HfZn2Se4 (space group Cccm)
functional: r2SCAN+rVV10
E_f: -0.84 eV per atom

CuAcOS (space group P4/nmm)
functional: r2SCANh
E_f: -2.29 eV per atom

Rb5Ba2MnSi2 (space group Amm2)
functional: r2SCAN
E_f: -0.19 eV per atom

MnRb2F4 (space group I4/mmm)
functional: r2SCAN
E_f: -2.98 eV per atom

BeP2O6 (space group P6222)
functional: r2SCAN
E_f: -2.46 eV per atom

CsLuCl4 (space group P2/c)
functional: PBE
E_f: -2.23 eV per atom

Cs2At5Cl (space group P21/m)
functional: r2SCAN+rVV10
E_f: -0.99 eV per atom

VCrO4-III
functional: PBE
E_f: -2.20 eV per atom

CaSr2AsN (space group Imma)
functional: r2SCAN+rVV10
E_f: -1.19 eV per atom

La2TlCl7 (space group C2/m)
functional: HSE06
E_f: -2.27 eV per atom

Ga4Mg7Y5Si2 (space group Pmm2)
functional: r2SCAN
E_f: -0.53 eV per atom

delafossite AgFeO2 (space group R-3m)
functional: r2SCAN+U+rVV10
E_f: -1.16 eV per atom